Compound; Case; Method; Remark; Total electron-impact ionization cross section at 10 eV [Å²]; Total electron-impact ionization cross section at 12 eV [Å²]; Total electron-impact ionization cross section at 15 eV [Å²]; Total electron-impact ionization cross section at 20 eV [Å²]; Total electron-impact ionization cross section at 30 eV [Å²]; Total electron-impact ionization cross section at 50 eV [Å²]
gaseous LaI3; name: lanthanum triiodide; binary-encounter-Bethe (BEB) theory on G0W0 levels//ωB97X-D3(BJ); not checked against measurements; 0.159; 3.33; 8.16; 13.7; 19.6; 22.6
gaseous GaCl2(OPh); name: dichloro(phenoxo)gallium; binary-encounter-Bethe (BEB) theory on G0W0 levels//ωB97X-D3(BJ); not checked against measurements; 0.290; 0.979; 3.57; 8.89; 16.4; 22.7